Computed values

monoclinic SmBi$_{3}$O$_{6}$ (P2$_{1}$/c, No. 14)
functional: DFT-HSE06
remark: 4f levels left out
calculated E$_{g}$^dir: 3.45 eV
calculated band gap with SOC: 3.28 eV

cubic La$_{3}$AsS$_{3}$ (P2$_{1}$3, No. 198)
functional: DFT-r2SCAN
volume: 24.9 Å³/atom

CoW3(PO4)6 (R3)
functional: r²SCAN+U
E$_{f}$: -2.28 eV per atom

Sr2Ga2O5 (Ima2)
functional: r²SCAN+rVV10
shear modulus of elasticity: 58 GPa
Young modulus: 153 GPa

Li2CaAu3 (P63/mmc), (0001) surface
functional: DFT-r2SCAN
surface formation energy: 0.81 J m-2

L10 manganese aluminum
functional: DFT-r2SCAN
maximum atomic magnetic moment μ$_{max}$: 3.16 Bohr magnetons
spontaneous magnetization: 0.00 T
magnitude of the spin polarization at the Fermi level: 0.00 %
energy advantage of parallel spin alignment over the best alternative arrangement: -47 meV per magnetic atom
experiment: MnAl (L1_0, P4/mmm): saturation magnetisation = 0.704 T; MnAl (τ, P4/mmm): ordered moment = 1.94 μB (for Mn)

orthorhombic TiSn$_{7}$O$_{16}$ (Pmmm, No. 47)
functional: DFT-HSE06
calculated band-gap energy: 3.44 eV

monoclinic TlHP$_{2}$O$_{7}$ (P2$_{1}$/c, No. 14)
functional: r²SCAN+rVV10
compression modulus: 27 GPa